r²SCAN predicts that hexagonal Sc₃RuGa₂Al₃(101̄0) (space group #189) (slab thickness = 5.7 Å) has a density of states within about 0.2 eV of the Fermi level of 1.078 states/eV per atom. r²SCAN predicts that a slab model of the (110) surface of LaCu₂ (roughly 13 Å in thickness, outermost Cu sites occupied by Ag) has a density of states within about 0.2 eV of the Fermi level of 0.668 states/eV per atom. HISS gives the (10-10) surface of Nb2FeGa3 (space group P63/mmc) (4.4 Å film) a density of states within about 0.2 eV of the Fermi level of 0.356 states/eV per atom, a spin polarisation near the Fermi level of 38.96 % and a largest spin moment on one atom of 2.760 μB. r²SCAN gives a slab model of the (110) surface of Zr₅NO₂ (thickness ≈ 10 Å, indices referred to the ordered cell, Se substituted for the outermost O) a density of states within about 0.2 eV of the Fermi level of 0.652 states/eV per atom. HISS gives hexagonal Y₃MnAl₃Ge₂(101̄0) (space group #189) (slab thickness = 17.9 Å) (remark: not the ground state) a density of states within about 0.2 eV of the Fermi level of 0.359 states/eV per atom, a spin polarisation near the Fermi level of -5.38 % and a largest spin moment on one atom of 3.988 μB. GGA-PBEsol gives orthorhombic Pd₂B(1 1 0) (space group #58) (slab thickness = 6.9 Å) a density of states within about 0.2 eV of the Fermi level of 0.318 states/eV per atom. r²SCAN+SOC predicts that hexagonal SrPtAs(112̄0) (space group #187) (slab thickness = 8.5 Å) has a density of states within about 0.2 eV of the Fermi level of 0.710 states/eV per atom. WC gives tetragonal Ti₃Ru₂Au (space group #123) a density of states within about 0.2 eV of the Fermi level of 0.794 states/eV per atom. r²SCAN predicts that monoclinic VMoAs₄ (space group #8) has a density of states within about 0.2 eV of the Fermi level of 0.496 states/eV per atom. DFT-LDA gives the (010) surface of ScCoP (space group Pnma) (9.3 Å film) a density of states within about 0.2 eV of the Fermi level of 0.749 states/eV per atom. r²SCAN predicts that a (001) film of SrNi4P2 (about 9 Å thick (on the ordered crystal's own axes)) has a density of states within about 0.2 eV of the Fermi level of 0.831 states/eV per atom. HSE predicts that a (111) film of TiAl3 (about 9 Å thick) has a density of states within about 0.2 eV of the Fermi level of 0.258 states/eV per atom. vdW-DF2 gives tetragonal TiAu₂(1 0 1) (space group #139) (slab thickness = 12.7 Å) a density of states within about 0.2 eV of the Fermi level of 0.797 states/eV per atom, a spin polarisation near the Fermi level of 24.53 % and a largest spin moment on one atom of 0.524 μB. r²SCAN predicts that monoclinic Zr₂RhNi₆ (space group #12) has a density of states within about 0.2 eV of the Fermi level of 0.929 states/eV per atom. GGA-PBEsol gives tetragonal BaAuAl₂Ge(1 0 0) (space group #107) (slab thickness = 6.6 Å) a density of states within about 0.2 eV of the Fermi level of 0.435 states/eV per atom. r²SCAN gives a slab model of the (111) surface of Mn₃Sb (~9 Å thick) a density of states within about 0.2 eV of the Fermi level of 0.773 states/eV per atom, a spin polarisation near the Fermi level of -22.17 % and a largest spin moment on one atom of 3.403 μB.